Calculated properties

Q: What does PBEsol give for Cu3MoS4 [Imm2, no. 44]?
A: The D(E) averaged from about 0.4 eV below to about 0.4 eV above EF is 0.435 states/eV per atom, the spin polarization near the Fermi level is 4.42 %, the maximum atom-resolved spin moment is 0.289 μ_B and the total-energy difference E − E(ordered P-43m) is 54.20 meV/atom.

Task: estimate the PBEsol result for Zr2Ti2Si3GeTe4 [Cc].
Answer: D(E) averaged from about 0.4 eV below to about 0.4 eV above EF 0.267 states/eV per atom and total-energy difference E − E(ordered Fmm2) 4.912 meV/atom

Q: What does PBEsol give for HfTiIn4Al6 [I-42m]?
A: The D(E) averaged from about 0.4 eV below to about 0.4 eV above EF is 0.493 states/eV per atom.

Task: estimate the PBEsol result for Ga4Au4PdNi3Pt4 [I4mm, no. 107].
Answer: D(E) averaged from about 0.4 eV below to about 0.4 eV above EF 0.358 states/eV per atom